Simulation summary

ordered Pd3Te0.5Se0.5 (space group Amm2) | DFT-r2SCAN | mean Bader atomic volume of palladium 16.1 Å3 | mean Bader atomic volume of tellurium 18.8 Å3 | mean Bader atomic volume of selenium 16.7 Å3
Hf2Fe2Ge2C (space group C2/m) | DFT-r2SCAN | mean Bader atomic volume of hafnium 13.5 Å3 | mean Bader atomic volume of iron 11.6 Å3 | mean Bader atomic volume of germanium 19.2 Å3 | mean Bader atomic volume of carbon 12.3 Å3
VMnPd6 (space group P4/mmm) | DFT-r2SCAN | mean Bader atomic volume of vanadium 10.0 Å3 | mean Bader atomic volume of manganese 11.0 Å3 | mean Bader atomic volume of palladium 16.1 Å3
LaNiNpO6 (space group P-31c) | r²SCAN+U | mean Bader atomic volume of lanthanum 19.4 Å3 | mean Bader atomic volume of nickel 8.8 Å3 | mean Bader atomic volume of neptunium 13.0 Å3 | mean Bader atomic volume of oxygen 14.6 Å3
HfZrRh (space group P4/nmm) | DFT-r2SCAN | mean Bader atomic volume of hafnium 16.5 Å3 | mean Bader atomic volume of zirconium 16.7 Å3 | mean Bader atomic volume of rhodium 22.5 Å3
Ba3Ir4Ga4 (space group I-43m) | DFT-r2SCAN | mean Bader atomic volume of barium 25.4 Å3 | mean Bader atomic volume of iridium 24.3 Å3 | mean Bader atomic volume of gallium 18.1 Å3
TaAl5 (space group P6322) | DFT-r2SCAN | mean Bader atomic volume of tantalum 23.2 Å3 | mean Bader atomic volume of aluminum 14.5 Å3
ordered Cd0.5Zn0.5F2 (space group I4_1/a) | DFT-r2SCAN | mean Bader atomic volume of cadmium 13.2 Å3 | mean Bader atomic volume of zinc 9.5 Å3 | mean Bader atomic volume of fluorine 12.8 Å3